DFT results

r²SCAN+rVV10 gives the etch reaction AgCl(s) + CF3COOH(g) → Ag(CF3COO)(g) + HCl(g) of bulk AgCl (space group Fm-3m) an overall reaction energy per removed atom of 2.94 eV.